According to r2SCAN, Ba3Au4In4 (Immm) has a CIELAB lightness L* of 78, an a* of 0.00, a b* of -2 and a C*_ab of 2.

At the r2SCAN level, SrAu₂Sn₂ (I4/mmm, tetragonal) shows a CIELAB lightness L* of 79, an a* of -3, a b* of -3 and a C*_ab of 4.

According to r2SCAN, NbPd₁₄In (P4/mmm, tetragonal) has a CIELAB lightness L* of 86, an a* of -1, a b* of 3 and a C*_ab of 3.

According to r2SCAN, body-centered cubic gold has a CIELAB lightness L* of 88, an a* of 3, a b* of 19 and a C*_ab of 19.

According to r2SCAN, Ti₂MnAu (P4/mmm, tetragonal) has a CIELAB lightness L* of 76, an a* of 1, a b* of 4 and a C*_ab of 4.

At the r2SCAN level, Y6Rh2Al (Immm) shows a CIELAB lightness L* of 79, an a* of -4, a b* of 3 and a C*_ab of 5.

According to r2SCAN, CrCo₂Os (Cmcm, orthorhombic) has a CIELAB lightness L* of 86, an a* of 0.00, a b* of 1 and a C*_ab of 1.

At the r2SCAN level, Ni₂GaSi₃ (C222₁, orthorhombic) shows a CIELAB lightness L* of 75, an a* of 1, a b* of -2 and a C*_ab of 2.

According to r2SCAN, Cu₂AuZnAl (P2₁/m, monoclinic) has a CIELAB lightness L* of 87, an a* of -1, a b* of 13 and a C*_ab of 13.

According to r2SCAN, HfNb (P21/m) has a CIELAB lightness L* of 78, an a* of 5, a b* of 7 and a C*_ab of 9.

At the r2SCAN level, TbHg (Pm3̄m, cubic) shows a CIELAB lightness L* of 75, an a* of 1, a b* of -3 and a C*_ab of 3.

At the r2SCAN level, BaMn2Ga9 (P6/mmm) shows a CIELAB lightness L* of 80, an a* of -1, a b* of 0.00 and a C*_ab of 1.